First-principles data

compound, symmetry, case, method, remark, energy relative to the CsCl-type phase [meV per atom]
MnCo, P4/mmm, -, r2SCAN+SOC, not the ground state; doubtful: it includes the strain energy of another functional's geometry, 432.3
EuHg, Pm-3m, started as Pnma, HSE06 hybrid DFT, doubtful: it includes the strain energy of another functional's geometry, 5.63
intermetallic NiAl, "R-3m, rhombohedral", -, DFT-LDA, doubtful: it includes the strain energy of another functional's geometry, 268.7
intermetallic TaCu, "P4/mmm, tetragonal", -, AM05, doubtful: it includes the strain energy of another functional's geometry, -73.07
intermetallic TiBi, "P63/mmc, hexagonal", initial space group P63/mmc, RPA@r2SCAN, -, -144.2
intermetallic PdIn, "C2/m, monoclinic", -, DFT-LDA, doubtful: it includes the strain energy of another functional's geometry, -0.29
intermetallic VRu, "Imma, orthorhombic", -, MS2, doubtful: it includes the strain energy of another functional's geometry, 0.73
intermetallic VNi, "Amm2, orthorhombic", -, MEAM (force field), -, 50.35
FePd, R-3m, -, r2SCAN meta-GGA, doubtful: it includes the strain energy of another functional's geometry, -10.85